Computed values

With r²SCAN+SOC, we obtain for LaMg$_{3}$Ni$_{8}$ (R3m) an orbital moments (spins along c, La) of -0.002 μB and an orbital moments (spins along a, La) of -0.002 μB. With r²SCAN+SOC, we obtain for K$_{2}$MnCl$_{2}$F$_{2}$ (I4/mmm) an orbital moments (spins along c, Mn) of 0.002 μB and an orbital moments (spins along [110], Mn) of 0.003 μB. With DFT-r2SCAN, we obtain for TiAgAu$_{4}$ (Pmmm) a field gradient's asymmetry (Ti) of 0.03 and a field gradient's asymmetry (Ag) of 0.58. With r²SCAN+rVV10, we obtain for Rb2MgPaS4 (P2/m) an energy of formation of -1.7 eV per atom.